SrZnGa (Imm2) was studied in DFT (r2SCAN), where its volume equals 24 Å³ per atom. LaCo intermetallic (P63/mmc, #194) was studied in DFT (r2SCAN), where its magnetic moment equals 0.0 μ_B/atom. Within r2SCAN+SOC, YBO3 (Pnma, #62) is found to have a r²SCAN bandgap including SOC of 5.52 eV. Within DFT (r2SCAN), lanthanum nickel zinc silicide (La2Ni3ZnSi4) (P-4m2, #115) is found to have an average interband ε₂ between 800 and 2500 nm of 25. Within r2SCAN+rVV10, cesium calcium lead iodide (Cs3Ca2PbI9) (P-3m1, #164) is found to have a formation energy per atom of -1.6 eV/atom. Within DFT (r2SCAN), phenacite-type Zn2GeO4 is found to have an electron effective mass m* of 0.31 m0. Within r2SCAN+rVV10, C3H14N2O11S2U (P-1, #2) is found to have a mean N Bader volume of 12.7 Å^3, a mean H Bader volume of 3.8 Å^3, a mean U Bader volume of 14.4 Å^3, a mean C Bader volume of 8.0 Å^3, a mean O Bader volume of 15.6 Å^3 and a mean S Bader volume of 3.5 Å^3. strontium magnesium cobalt fluoride (SrMgCoF6) (P-31c, #163) was studied in r2SCAN+U, where its modulus of rigidity equals 29.5 GPa, its modulus of elasticity equals 78.1 GPa, its Poisson's ratio σ equals 0.33, its ρ equals 3.76 g cm⁻³, its bulk modulus equals 73.3 GPa and its universal anisotropy equals 1.1. Within r2SCAN+rVV10, Ga2Sn2Bi intermetallic (P4/mbm, #127) is found to have a DOS at the Fermi level of 0.43 per eV per atom. zirconium iridium platinum silicide (Zr2Ir3PtSi4) (P-4m2, #115) was studied in DFT (r2SCAN), where its unscreened intraband plasma energy equals 3.86 eV, its lowest principal unscreened plasma frequency equals 3.22 eV, its lowest plasmon frequency equals 21.64 eV, its fraction of incident sunlight absorbed by an opaque specimen equals 47 %, its VLT (10 nm film) equals 26 % and its hyperbolic spectral bandwidth Δ(ħω) equals 0.00 eV. Within DFT (r2SCAN), V5W4Al intermetallic (P4/mmm, #123) is found to have a d(log moment)/d(log volume) of 10.5 and a bulk modulus of 213 GPa. titanium tantalum telluride (TiTaTe4) (C2/m, #12) was studied in r2SCAN+rVV10, where its reflectance dip wavelength equals 560 nm and its minimum reflectance of the dip equals 29 %. Within r2SCAN+U, rubidium manganese gallium fluoride (RbMnGaF6) (P312, #149) is found to have an electron effective mass m* of 0.59 m0. Within DFT (r2SCAN), RbAuSiH6 (P1, #1) is found to have a hole effective mass at 5° from [11−1] of 4.5 m0, a hole effective mass at 19° from [1−10] of 5.7 m0 and a hole effective mass at 8° from [101] of 11 m0. Within DFT (r2SCAN), Sc4PdZn2Ga intermetallic (R-3m, #166) is found to have a lightness in the CIE L*a*b* color space of 73, a redness (a*) of 3, a yellowness (b*) of 2 and a colour coordinate C* (CIELAB) of 4. Within r2SCAN+U, titanium tantalum oxide (Ti2TaO6) (C2/m, #12) is found to have a nearest-neighbour Ti–O distance of 1.97 Å and a nearest-neighbour Ta–O distance of 2.00 Å. rubidium manganese plutonium iodide (RbMn2PuI8) (P-3, #147) was studied in r2SCAN+U, where its net magnetization equals 0.33 T. Within DFT (r2SCAN), Hf2TiPt intermetallic (P4/mmm, #123) is found to have an ε_2^inter(3 eV) of 9.2 and an ε_2^inter(5 eV) of 11. Ba4In2Se2S5 (P4/mbm, #127) was studied in r2SCAN+rVV10, where its number of 5p electrons per barium atom in filled states equals 6.0, its centre of gravity of the occupied Ba 5p states with respect to the top of the valence band equals -12.11 eV, its number of 5s electrons per indium atom in filled states equals 1.0, its centre of gravity of the occupied In 5s states with respect to the top of the valence band equals -6.14 eV, its number of 5p electrons per indium atom in filled states equals 1.7 and its number of 4p electrons per selenium atom in filled states equals 4.8. Within r2SCAN+U, CrV2(PO4)3 (C2/c, #15) is found to have an avg. Bader charge (Cr) of 1.98 e, an avg. Bader charge (V) of 2.06 e, an avg. Bader charge (P) of 3.90 e and an avg. Bader charge (O) of -1.48 e. Sc6C2S (P-31m, #162) was studied in DFT (r2SCAN), where its number of 3d electrons per scandium atom in filled states equals 1.8, its occupied Sc 3d band center relative to the Fermi level equals -1.93 eV, its number of 2p electrons per carbon atom in filled states equals 3.5, its occupied C 2p band center relative to the Fermi level equals -2.46 eV, its number of 3p electrons per sulfur atom in filled states equals 4.7 and its occupied S 3p band center relative to the Fermi level equals -5.35 eV. lithium lead protactinium sulfide (LiPb2PaS5) (Cmc21, #36) was studied in r2SCAN+rVV10, where its nearest-neighbour Li–S distance equals 2.37 Å, its nearest-neighbour Pa–S distance equals 2.60 Å and its nearest-neighbour Pb–S distance equals 2.77 Å. sodium barium protactinium oxide (NaBa3PaO6) (R-3c, #167) was studied in r2SCAN shifted to the HSE06 gap, where its refractive index in the long-wavelength limit equals 1.87, its ε_inf equals 3.50, its real refractive index (589 nm) equals 1.90, its long-wavelength birefringence equals 0.004, its birefringence at 589 nm equals 0.004 and its ν_d equals 43. Ba2NiFe10Sn2O22 (P-3m1, #164) was studied in r2SCAN+U shifted to the HSE06 gap, where its refractive index in the long-wavelength limit equals 2.14, its ε_inf equals 4.58, its real refractive index (589 nm) equals 2.23, its long-wavelength birefringence equals 0.075, its birefringence at 589 nm equals 0.086 and its direct optical absorption onset E_onset at 1 μm⁻¹ equals 3.32 eV.